Calculated properties

Crystal	Space group	Functional	G-modulus [GPa]	Modulus of elasticity in tension [GPa]
rhombohedral Ca<sub>13</sub>Bi<sub>3</sub>Se<sub>4</sub>I<sub>9</sub>	R3	r2SCAN meta-GGA	16	40